Calculated properties

- beta-trisilicon tetranitride (P63/m, No. 176), Pt_{i} center, in the q = -2 charge state: r2SCAN (remark: such values missed their lab check) N 1s binding-energy shift from the defect-free crystal in the initial-state approximation (average of 3 atoms 2.7 Å from the defect center) -0.90 eV, N 1s binding-energy shift from the defect-free crystal in the initial-state approximation (average of 6 atoms 3.0 Å from the defect center) -1.06 eV, N 1s binding-energy shift from the defect-free crystal in the initial-state approximation (average of 2 atoms 4.3 Å from the defect center) -1.04 eV